Crystal	Space group	System	Theory	Remark	Result
β-Si3N4 (0001) surface with NH2 and NH densities of 6.0 and 6.0 nm⁻², respectively	-	reaction N-SiHCl2* + NH2 → N-SiHCl(NH2)* + Cl (ligand's substitution by a radical; following N-H* + SiHCl3 → N-SiHCl2* + HCl; the grafted Si is bonded to one NH of the surface), 1.50 nm² slab cell	r2SCAN+rVV10	not checked against measurements; a barrierless path may exist; a higher saddle may lie on the way; a lower path may exist; an electron probably moves on adsorption; the surface has already gained unpaired spins	activation energy from the adsorbed state 1.13 eV
V_O–F complex near the a-HfO2/a-InGaZn4O7 interface	-	5.4 angstroms inside the HfO2 (amorphous) from interface 1	HSE06 hybrid DFT	one site in one model; the defect moves or rebonds away from this site; a lower structure may be missing; not checked against measurements	Eb (positive if bound) vs. interstitial F 4.1 Å into amorphous HfO2, EF at the valence band maximum of amorphous InGaZn4O7 0.02 eV; fluorine binding energy with respect to interstitial F 4.1 Å into amorphous HfO2 (positive = bound), Fermi level in the middle of the amorphous InGaZn4O7 band gap 0.02 eV
interstitial O in amorphous In-Ga-Zn oxide (In:Ga:Zn = 2:1:1)	-	at a site where it rests at charge 0 as a peroxide ion, with O bonded to Ga at 2.01 Å, In at 2.18 Å, and O bonded to In at 2.20 Å, In at 2.21 Å, In at 2.60 Å, Fermi level at the conduction band minimum, against ½O2	HISS	a learned potential made the glass; not checked against measurements, and a related check on crystals missed; one site in one model; includes a lasting rearrangement of the glass	formation energy at charge -2 -1.69 eV
monoclinic HfO2	-	palladium-on-hafnium substitution (Pd_Hf), charge -1, spin 1/2, about C1 symmetry, nucleus: O with 1 Pd at 1.97 Å and 2 Hf at 2.02 to 2.11 Å, 1.97 Å from the atom with the most spin	r2SCAN on HSE06 geometries	in a test radical the isotropic part was over 25% off the all-electron value	isotropic part of the ¹⁷O hyperfine tensor -16.9 MHz; A_dip(¹⁷O) (A∥ = A_iso + 2A_dip) -3.89 MHz
wurtzite CdSe	-	platinum-on-cadmium substitution (Pt_Cd)	r2SCAN+rVV10	this charge state isn't settled	QTAIM charge of the Pt atom with the defect in the +1 charge state 0.19 e
wurtzite InN	P63mc	W on In's site, charge +3	HSE06 hybrid DFT	from a small supercell, whose images affect the defect strongly	on-site IFC of W (softest axis) 44.4 eV/Å²; on-site force constant of W along the intermediate principal axis 45.5 eV/Å²; W self-force constant along the stiffest principal axis 45.5 eV/Å²
HfF4(100) surface	-	reaction Hf(OiPr)2* + 2 F* → Hf vacancy + HfF2(OiPr)2(g) at a top Hf atom (originally bonded to 6 F), lateral cell area of 1.52 nm²	ωB97M-V//r2SCAN+rVV10	not checked against measurements; a state may be metastable	etch product desorption energy 4.50 eV
the aqueous equilibrium [Co(C2H5O7P2)(H2O)3] ⇌ [Co(C2H4O7P2)(H2O)3]⁻ + H⁺	-	ligand, in any protonation state: 1-hydroxyethane-1,1-diphosphonate	PBE0-D3(BJ)/SMD//B3LYP-D4 with no outer waters and a literature proton hydration energy	the same calculation in ωB97M-V/SMD missed its lab check; the method's mean absolute error on like measurements is 4.1 log units; a ligand is largely a radical, so the oxidation state is only formal	ionisation constant pKa at 25 °C 2.6
splitting of surface-bound AlCl3 into surface-bound AlCl2 and Cl on the Al/Sc-terminated (111) face of Al3Sc already carrying 5.2 adsorbed iodine atoms per square nanometer	-	simulation cell of 1.16 nm² in the surface plane	r2SCAN+rVV10//rev-vdW-DF2	the same calculation in rev-vdW-DF2 missed its lab check on clean surfaces' barriers; the saddle has no imaginary mode on a rigid slab; the layer rearranges into a higher form than its reference, and a lower one may exist	intrinsic activation energy of the surface step, from the adsorbed reactant 0.40 eV
single Ru adatom on Cu(100) covered by one pseudomorphic Zn layer	-	-	DFT (PBEsol)	not checked against measurements; the adatom is metastable, as it's lower once it enters or rearranges the surface; the adatom is partly embedded, or the surface buckles under it; probably depends on the cell's size; functionals disagree on its spin; the added element's arrangement is assumed	activation energy for adatom exchange with a surface atom 0.495 eV
Y-doped m-Hf0.25Zr0.75O2 (P21/c), 6.25 cat% Y, with 1.56% compensating O vacancies	-	zero external stress, random alloy modelled by one Zr23Hf7Y2O63 SQS	DFT (PBEsol)	-	pseudocubic lattice parameter, shortest axis 5.155 Å; intermediate pseudocubic lattice parameter 5.207 Å; longest pseudocubic lattice constant 5.315 Å
an O vacancy near the interface of orthorhombic HfO2(100) on amorphous SiO2	-	1.8 Å into the orthorhombic HfO2 from interface 1, at a site bonded to 3 Hf	r2SCAN meta-GGA	one site in one model; a metastable level in HSE06; the defect moves or rebonds away from this site; the same calculation in HSE06 missed its lab check	(+2/-2) charge transition level above the VBM of orthorhombic HfO2 4.17 eV